{"formula": "bare Pt(111) surface", "case": "reaction Ru(acac)2(CO)2 → Ru(acac)2(CO)* + CO* (Ru(acac)2(CO)2 = bis(acetylacetonato)dicarbonylruthenium), 1.67 nm² cell", "xc": "r2SCAN+rVV10", "remark": "not checked against measurements", "E(adsorbed products) − E(separated reactants) [eV]": -3.51}
{"formula": "bare Cu(111) surface", "case": "reaction SiMe2Cl2 → SiMe2Cl* + Cl* (SiMe2Cl2 = dichlorodimethylsilane), 0.88 nm² cell", "xc": "r2SCAN+rVV10", "d_TS(Si–Cl) of the bond cleaved in the reaction [Å]": 2.20, "lower bound for the imaginary normal-mode frequency of the first-order saddle point [cm⁻¹]": 166}
{"formula": "amorphous SiO2 with 4.1 F per nm²", "case": "reaction Ru(PhEt)(Et-chd) → Ru(PhEt)* + Et-chd (Ru(PhEt)(Et-chd) = (1-ethyl-1,4-cyclohexadiene)(ethylbenzene)ruthenium), 1.45 nm² cell, gas at 10 Pa", "xc": "transition-state theory on optB88-vdW//r2SCAN+rVV10", "remark": "r2SCAN+rVV10 missed its lab check on sticking probabilities; a higher saddle may lie on the way; a lower path may exist; a structure isn't fully relaxed; an unconfirmed saddle; an upper limit; one patch of a glass that a learned potential made; the slab has a lower form", "log10 γ (γ = reaction probability per collision) at 250 °C": -24.1}
{"formula": "a-Al2O3 with an OH site density of 7.2 sites/nm²", "case": "reaction O-H* + InMe3 → O-InMe2* + CH4 (InMe3 = trimethylindium) at a full inhibitor layer of aniline (bound by aniline + OH* → C6H6N* + H2O; 4.5 per nm²), less one molecule per cell,, 1.11 nm² cell, gas at 10 Pa", "xc": "transition-state theory on ωB97M-V//r2SCAN+rVV10", "remark": "not checked against measurements; one patch of a glass that a learned potential made; the slab has a lower form; with estimated vibrations", "log10(net TOF / s⁻¹) at 150 °C, without competing reactions": -5.8, "log10(net TOF / s⁻¹) at 250 °C, without competing reactions": -5.3, "log10(net TOF / s⁻¹) at 350 °C, without competing reactions": -5.0}
{"formula": "W(110) with a (2×1) overlayer of 0.5 ML O in threefold hollow sites", "case": "reaction RuCp2 → C10H9Ru* + H* (by C-H scission, on the surface's metal atoms; RuCp2 = bis(cyclopentadienyl)ruthenium), 1.13 nm² cell", "xc": "RPBE//r2SCAN+rVV10", "remark": "r2SCAN+rVV10 missed its lab check on barriers", "activation barrier from the adsorbed state [eV]": 1.20, "E_TS relative to the separated reactants [eV]": 1.54}
{"formula": "bare TiN(100)", "case": "tricarbonyl(cycloheptatriene)molybdenum adsorbed on a full inhibitor layer of aniline (bound by aniline → C6H6N* + ½ H2; 4.5 per nm²), less one molecule per cell,, 1.78 nm² cell", "xc": "rev-vdW-DF2//r2SCAN+rVV10", "remark": "not checked against measurements; its electronic state is in doubt", "E_ads of the molecule (negative = bound) [eV]": -0.71}
{"formula": "amorphous Si2N2O functionalized with NH2 at 1.7/nm², OH at 3.4/nm² and NH at 3.4/nm²", "case": "reaction N-H* + Hf(OtBu)4 → N-Hf(OtBu)3* + tBuOH (Hf(OtBu)4 = tetrakis(tert-butoxo)hafnium), 1.18 nm² cell", "xc": "optB88-vdW//r2SCAN+rVV10", "remark": "r2SCAN+rVV10 missed its lab check on barriers; crowded by its periodic images; its edge-sharing tetrahedra may be unusually reactive; one patch of a glass that a learned potential made; the slab has a lower form", "E_TS relative to the separated reactants [eV]": -0.96}
{"formula": "amorphous Si3N4 with 4.3×10¹⁴ cm⁻² NH2 and 4.3×10¹⁴ cm⁻² NH", "case": "tris(acetylacetonato)iridium adsorbed, 2.33 nm² cell", "xc": "transition-state theory on rev-vdW-DF2//r2SCAN+rVV10", "remark": "not checked against measurements; one patch of a glass that a learned potential made; the slab has a lower form", "Arrhenius activation energy for molecular desorption (250 °C) [eV]": 0.78, "log10 k_des (k_des in s⁻¹) for desorption of the intact molecule at 150 °C": 9.9, "log10 k_des (k_des in s⁻¹) for desorption of the intact molecule at 250 °C": 11.7, "log10 k_des (k_des in s⁻¹) for desorption of the intact molecule at 350 °C": 12.9}
{"formula": "Cl-covered m-HfO2(-111) (terminal: 2.3 nm⁻², bridging: 6.9 nm⁻²)", "case": "reaction Cl* + Hf(MeCp)2Me(OMe) → OMe* + Hf(MeCp)2MeCl (Hf(MeCp)2Me(OMe) = methoxo(methyl)bis(methylcyclopentadienyl)hafnium), 1.31 nm² cell, gas at 10 Pa", "xc": "transition-state theory on HSE06-D3(BJ)//r2SCAN+rVV10", "remark": "r2SCAN+rVV10 missed its lab check on sticking probabilities; includes the strain of a crowded layer; with estimated vibrations", "log10 of the forward rate constant from the adsorbed state (s⁻¹) at 250 °C": -9.0}
{"formula": "uncovered cubic TaN(100) in a distorted form", "case": "inhibitor layer of (dimethylamino)trimethylsilane (bound by SiMe3(NMe2) → SiC5H14N* + ½ H2), 1.54 nm² cell", "xc": "rev-vdW-DF2//r2SCAN+rVV10", "remark": "r2SCAN+rVV10 missed its lab check on layers' densities and losses; its electronic state is in doubt", "incremental reaction energy per molecule from 0 to 0.6 molecules per nm² [eV]": -1.69}
{"formula": "4H-SiC(0001), with one OH on each top Si atom", "case": "reaction Ru(PhEt)(Et-chd) → Ru(PhEt)* + Et-chd (with further changes of bonds; Ru(PhEt)(Et-chd) = (1-ethyl-1,4-cyclohexadiene)(ethylbenzene)ruthenium), 0.98 nm² cell", "xc": "ωB97M-V//r2SCAN+rVV10", "remark": "not checked against measurements; on the hexagonally stacked one of this polytype's two terraces; other bonds change too", "reaction energy from the separated reactants to the separated products [eV]": 1.69}
{"formula": "amorphous MoO3 with 4.1 OH/nm² (model of the native oxide on Mo)", "case": "reaction Ru(EtCp)2 → C14H17Ru* + H* (by C-H scission; Ru(EtCp)2 = bis(ethylcyclopentadienyl)ruthenium) at a full inhibitor layer of acetic acid (bound by AcOH + OH* → C2H3O2* + H2O; 4.1 per nm²), 1.46 nm² cell, gas at 10 Pa", "xc": "transition-state theory on r2SCAN+rVV10", "remark": "not checked against measurements; a structure isn't fully relaxed; one patch of a glass that a learned potential made; other bonds change too; the reference layer relaxed to a lower form; with estimated vibrations", "log10 k_r (reverse reaction, k_r in s⁻¹) at 250 °C": 8.7}
{"formula": "native copper oxide modeled as Cu2O(100) with 5.6 bridging OH nm⁻²", "case": "HfCl4 adsorbed on a full inhibitor layer of 3-hexyne (bound by hexyne + H* → C6H11*; 2.8 per nm²), 1.43 nm² cell, gas at 10 Pa", "xc": "transition-state theory on rev-vdW-DF2//r2SCAN+rVV10", "remark": "not checked against measurements; it binds more strongly between the inhibitors; with estimated vibrations", "log10 of the equilibrium fractional coverage of the molecular (non-dissociated) precursor state at 250 °C, ignoring its reactions": -5.9}
{"formula": "bare C54-phase TiSi2(001)", "case": "reaction Hf(NMe2)4 → C8H23HfN4* + H* (by C-H scission; Hf(NMe2)4 = tetrakis(dimethylamido)hafnium) at a full inhibitor layer of acetic acid (bound by AcOH → C2H3O2* + H*; 3.2 per nm²), less one molecule per cell,, 1.57 nm² cell", "xc": "r2SCAN+rVV10", "remark": "not checked against measurements; the slab has a lower form", "activation barrier from the adsorbed state [eV]": 1.69}
{"formula": "bare Mo(110) surface", "case": "reaction C8H10N* + H2 → PhNMe2 + H* at a full inhibitor layer of N,N-dimethylaniline (bound by PhNMe2 → C8H10N* + ½ H2; 2.0 per nm²), 1.54 nm² cell, gas at 10 Pa", "xc": "transition-state theory on r2SCAN+rVV10", "remark": "this method missed its lab check on layers' densities and losses; the loss may only thin the layer", "log10(net TOF / s⁻¹) at 150 °C, without competing reactions": -26.3, "log10(net TOF / s⁻¹) at 250 °C, without competing reactions": -17.3, "log10(net TOF / s⁻¹) at 350 °C, without competing reactions": -11.4, "log10(net TOF / s⁻¹) at 450 °C, without competing reactions": -7.8}
{"formula": "hydroxylated wurtzite ZnO(0001), with 5.6 bridging OH per nm²", "case": "reaction O-H* + MoF6 → O-MoF5* + HF (with that O pulled off the surface in the product's settled form), 1.08 nm² cell, gas at 10 Pa", "xc": "transition-state theory on optB88-vdW//r2SCAN+rVV10", "remark": "r2SCAN+rVV10 missed its lab check on sticking probabilities; includes a rearrangement of the surface; the polar slab has an unscreened field; the saddle may be that of another motion", "Arrhenius activation energy of the reaction from the adsorbed state at 250 °C [eV]": 0.92, "log10 of the forward rate constant from the adsorbed state (s⁻¹) at 250 °C": 6.9}
{"formula": "AlN(0001), with NH2 on three in four of the top Al atoms and NH3 on the rest, carrying the product of N-H* + MoO2Br2 → N-MoO2Br* + HBr", "case": "reaction MoO2Br* + H2 → MoHO2* + HBr, 1.00 nm² cell", "xc": "r2SCAN+rVV10", "remark": "not checked against measurements; the adsorbed by-product has given its proton to another atom; the polar slab has an unscreened field; the precursor's own reaction is doubtful", "E(adsorbed products) − E(separated reactants) [eV]": 1.05, "energy cost of desorbing the volatile by-product [eV]": 0.48}
{"formula": "bare Ru(10-10) surface", "case": "reaction MoCl5 → MoCl4* + Cl* at a full inhibitor layer of aniline (bound by aniline → C6H6N* + ½ H2; 3.3 per nm²), 0.92 nm² cell", "xc": "r2SCAN+rVV10", "remark": "not checked against measurements; r2SCAN+rVV10's magnetism here may be an artefact; the inhibitors move aside, over an unknown barrier", "E(adsorbed products) − E(separated reactants) [eV]": -1.26}
{"formula": "hydrogen-passivated Si0.5Ge0.5(100)-(2×1) surface with a single H on every dimer atom", "case": "reaction Ge-H* + SiH3Cl → Ge-Cl* + SiH4, 1.22 nm² cell", "xc": "HSE06-D3(BJ)//r2SCAN+rVV10", "remark": "r2SCAN+rVV10 missed its lab check on barriers; one random arrangement of the alloy", "activation barrier from the adsorbed state [eV]": 1.61, "E_TS relative to the separated reactants [eV]": 1.20}
{"formula": "Si(110) surface with each topmost Si atom capped by one hydrogen atom", "case": "reaction Si-H* + HfCp(NMe2)3 → Si-Hf(C5H5)(NMe2)2* + HNMe2 (HfCp(NMe2)3 = (cyclopentadienyl)tris(dimethylamido)hafnium), 1.25 nm² cell, gas at 10 Pa", "xc": "transition-state theory on optB88-vdW//r2SCAN+rVV10", "remark": "r2SCAN+rVV10 missed its lab check on sticking probabilities; a higher saddle may lie on the way", "log10(net TOF / s⁻¹) at 150 °C, without competing reactions": -2.4, "log10(net TOF / s⁻¹) at 250 °C, without competing reactions": -2.5, "log10(net TOF / s⁻¹) at 350 °C, without competing reactions": -2.5, "log10(net TOF / s⁻¹) at 450 °C, without competing reactions": -2.5}
{"formula": "bare Ir(111) surface", "case": "bis(ethylcyclopentadienyl)ruthenium adsorbed on a full inhibitor layer of aniline (bound by aniline → aniline*; 1.3 per nm²), 1.59 nm² cell", "xc": "r2SCAN+rVV10", "remark": "not checked against measurements", "E_ads of the molecule (negative = bound) [eV]": -1.38}
{"formula": "amorphous WO3 with 4.1 OH per nm² (a model of tungsten's native oxide), carrying the product of Mo(C6H6)2 → Mo(C6H6)* + C6H6", "case": "reaction Mo(C6H6)* + H2 → MoH(C6H6·H)*, 1.46 nm² cell", "xc": "HSE06-D3(BJ)//r2SCAN+rVV10", "remark": "not checked against measurements; its electronic state is in doubt; one patch of a glass that a learned potential made; the path runs on past a lower product; the precursor's own reaction is doubtful; the reference surface relaxed to a lower form; the surface rearranged as it relaxed", "E(adsorbed products) − E(separated reactants) [eV]": 0.83}
{"formula": "model of the native oxide film on cobalt, wurtzite CoO(0001) with bridging OH at a surface density of 5.7 nm⁻²", "case": "reaction C4H9S* + H2O → BuSH + OH* at a full inhibitor layer of butanethiol (bound by BuSH + OH* → C4H9S* + H2O; 5.7 per nm²), 1.40 nm² cell, gas at 10 Pa", "xc": "transition-state theory on optB88-vdW//r2SCAN+rVV10", "remark": "r2SCAN+rVV10 missed its lab check on layers' densities and losses; may be too slow, as its settled product isn't used; this method nearly closes the oxide's gap", "log10 k_r (reverse reaction, k_r in s⁻¹) at 250 °C": 11.2, "Arrhenius desorption energy E_des of the gaseous product, T = 250 °C [eV]": 1.30, "log10 of the first-order rate constant for desorption of the gaseous product in s⁻¹ at 250 °C": 6.2, "log10 γ (γ = reaction probability per collision) at 250 °C": -11.8}
{"formula": "GaN(0001), with OH on three in four of the top Ga atoms and H2O on the rest", "case": "reaction O-H* + Hf(NMe2)4 → O-Hf(NMe2)3* + HNMe2 (with further changes of bonds; Hf(NMe2)4 = tetrakis(dimethylamido)hafnium), 1.05 nm² cell", "xc": "HSE06-D3(BJ)//r2SCAN+rVV10", "remark": "r2SCAN+rVV10 missed its lab check on barriers; a lower path may exist; a lower, reacted state exists; the polar slab has an unscreened field; the slab has a lower form", "activation barrier from the adsorbed state [eV]": 0.31}
{"formula": "product state of Ru(chd)(CO)3 → Ru(chd)(CO)2* + CO on amorphous Ta2O5 with 4.7 OH per nm²", "case": "reaction Ru(chd)(CO)2* + H2 → RuH(CO)2(chd·H)* (and then RuC8H10O2 leaves to the gas), 1.27 nm² cell", "xc": "optB88-vdW//r2SCAN+rVV10", "remark": "not checked against measurements; a higher saddle may lie on the way; a lower path may exist; one patch of a glass that a learned potential made; the precursor's own reaction is doubtful; the saddle may be that of another motion; the slab has a lower form", "activation barrier from the adsorbed state [eV]": 0.82, "E_TS relative to the separated reactants [eV]": 0.70}
{"formula": "bare Co(0001) surface", "case": "reaction Ru(PhEt)(Et-chd) → Ru(PhEt)* + Et-chd* (Ru(PhEt)(Et-chd) = (1-ethyl-1,4-cyclohexadiene)(ethylbenzene)ruthenium), 1.47 nm² cell", "xc": "RPBE//r2SCAN+rVV10", "remark": "not checked against measurements", "reaction energy before product desorption, relative to the separated reactants, with the surface annealed [eV]": -0.31}